Computed values

crystal & symmetry & theory & remark & result \\
\hline
NiGa₃(NO₂)₄(NO₃)₁₆ (1̄11) surface & P1, No. 1 & r2SCAN+rVV10 & - & surface energy 0.20 J/m2 \\
AgC₃ON₃ & Pbca, No. 61 & r2SCAN meta-GGA & - & formation energy 0.40 eV/atom \\
ErBiTe₃ & R3m, No. 160 & HSE06 hybrid DFT & 4f levels left out & theoretical band gap 1.43 eV \\
Ag₂HfTeO₆ & R3, No. 146 & r2SCAN meta-GGA & - & volume 13.9 Å³/atom \\
Cu₂InGaS₄ & I4̄, No. 82 & HSE06 hybrid DFT & - & theoretical least direct gap 1.67 eV; theoretical band gap with spin-orbit coupling 1.66 eV \\
BaCa₁₅Ge₁₆O₄₈ (221̄) surface & Cm, No. 8 & r2SCAN meta-GGA & - & surface energy 1.30 J/m2 \\
Sr2Al3Ge & R-3m & r2SCAN meta-GGA & - & formation energy -0.35 eV/atom \\
GaAlTeO6 & P42nm & r2SCAN+rVV10 & - & density 5.96 g/cm³; energy above competing phases 3 meV/atom; cohesive energy 5.02 eV/atom \\